DFT results

formula  space group  system  functional  remark  result
HfF4(100) carrying one additional HfF4 formula unit  -  reaction HfH3* + F* + SiH4(g) → HfH4* + SiH3F(g) at the added Hf atom (originally bonded to 6 F), 1.52 nm^2 surface supercell  rev-vdW-DF2//r²SCAN+rVV10  not checked against measurements  reaction energy of the ligand's uptake 0.10 eV
3C-SiC:S (F-43m, [S] = 1.5×10²¹ cm⁻³, 3.12% of Si sites)  -  periodically repeated neutral impurity with 3m point symmetry, at the pure host's r2SCAN lattice constants, SOC not included  HSE06 on r²SCAN geometries  not checked against measurements  band velocity relative to the undoped band's (corrected for the array's band folding, conduction band, at the level that one electron per dopant would reach) 0.89; spectral weight kept by the unfolded band (conduction band, at the level that one electron per dopant would reach) 74 %; share of the band on S (conduction band, at the level that one electron per dopant would reach) 8.1 %; share of the band on the replaced atom before doping (conduction band, at the level that one electron per dopant would reach) 2.2 %
MoSi2  I4/mmm  Si on Mo's site paired with one Mo vacancy  GGA-PBEsol  the same calculation in r2SCAN missed its lab check on diffusion in compounds; may not be converged with the cell's size  effective formation energy (stoichiometric crystal at 300 °C) 5.81 eV
Si dangling bond (backed by three O) with Sb in place of the Si near the interface of SiO2 on Si0.5Ge0.5(001) strained to Si  -  at a depth of 3.2 Å in amorphous SiO2 from interface 2  HISS  one site in one model; shallow levels aren't counted  stable charge across the gap of Si0.5Ge0.5 0.00 e
the reaction NH3* → NH2* + H* on Rh(111) precovered with 1.9 (MeCp) per nm²  -  1.57 nm² cell  harmonic transition-state theory on optB88-vdW//rev-vdW-DF2  the same calculation in rev-vdW-DF2 missed its lab check on clean surfaces' barriers  log10 of the forward rate constant in s⁻¹ (200 °C) 1.4; log10 of the forward rate constant in s⁻¹ (300 °C) 3.4; log10 of the forward rate constant in s⁻¹ (400 °C) 4.9; log10 of the backward rate constant in s⁻¹ (300 °C, per site at unit coverages) 4.2; log10 of the reaction probability per collision from the gas (300 °C, if the layer doesn't block it) -5.0
orthorhombic perovskite ZrPbO3  Pbam  Cr(Pb) defect, 4-fold oxygen-coordinated 4g site, mean bond distance 2.50 Å  r²SCAN with HSE06 band edges  less sure for a partly filled d or f shell; a charge may not be stable; the carriers may be the host's own; the host's gap is unsure; this method missed its lab check  transition level above valence band (+4/+3) 0.18 eV; transition level below conduction band (+4/+3) 3.67 eV
polar orthorhombic (Pca21) HfO2 with Ba on 6.25% of the cation sites and Nb on 12.5% of the cation sites  -  stress-free, one quasi-random Hf26Nb4Ba2O64 cell, single domain, axis 1 the long one and 3 along the polarization as counted from fluorite  HSE  not checked against measurements  piezoelectric constant e33 -1.92 C/m²; piezoelectric constant e31 -3.46 C/m²; piezoelectric constant e32 -2.47 C/m²; piezoelectric constant e15 -0.56 C/m²; piezoelectric constant e24 0.31 C/m²
monoclinic ZrO2  -  Mg(Zr)–C(O) pair, defect charge 0, spin quantum number 1, O lattice site coordinated to 3 Zr, ⟨d⟩ = 2.09 Å, point symmetry approx. C1  PBEsol on HSE06 geometries  such values missed their lab check; not corrected for spin contamination; values under 150 MHz may be the supercell's  zero-field splitting D (spin-spin part only) 12701 MHz; size of the zero-field splitting E (spin-spin part only) 113 MHz
bare Co(0001)  -  band of the Mo-Cl stretch of Cl bonded to Mo (one mode per cell) at the reacting site after the step MoO2Cl2 → MoOCl2* + O*, 0.8 nm² cell  r²SCAN+rVV10  the product may have lower forms  mean length of the stretching bonds 2.273 Å; Cartesian force constant between the bond's two atoms (along the bond) 12.9 eV/Å²
HBr-modified α-Al2O3(1-102) (6.6 molecules/nm² adsorbed on the bare surface)  -  1.22 nm^2 surface supercell  r²SCAN+rVV10  a rebuilt layer, which a real surface needn't reach  mean Bader charge before the modification (surface Al bonded to 1 Br of the added atoms) 2.58 e; mean Bader charge after the modification (surface Al bonded to 1 Br of the added atoms) 2.57 e; mean length of the intact back bonds to O before the modification (surface Al bonded to 1 Br of the added atoms) 1.869 Å; mean length of the intact back bonds to O after the modification (surface Al bonded to 1 Br of the added atoms) 1.936 Å
α-cristobalite SiO2(101) with a single-silanol density of 4.9 nm⁻²  -  band of the Si-O stretch of OH bonded to Si (the lower in wavenumber of 2 such; one mode per cell) at the reacting site after the step Zn-O-H* + HfCl4 → Zn-O-HfCl3* + HCl (earlier: ZnMe2 binds at O-H and loses Me as CH4, then H2O replaces the grafted group's Me with OH, releasing CH4), supercell cross-section 1.6 nm²  r²SCAN+rVV10  the product may have lower forms  mean length of the stretching bonds 1.646 Å; Cartesian force constant between the bond's two atoms (along the bond) 23.5 eV/Å²; share of the named motion in the band 69 %
ordered Hf0.5Zr0.5O2  Pc  Ti(Hf)–Al(Hf) pair, polar orthorhombic phase, Hf and Zr in alternate (001) planes, charge 0, spin 1/2, about C1 symmetry, nucleus: Ti with 7 O at 1.84 to 2.71 Å, part of the defect, 2.71 Å from the atom with the most spin  PBEsol on HSE06 geometries  transition-metal guests' couplings missed their lab check; a lower, rearranged state exists  isotropic ⁴⁷Ti hyperfine coupling a 0.84 MHz; axial ⁴⁷Ti hyperfine coupling b (A∥ = a + 2b) -0.06 MHz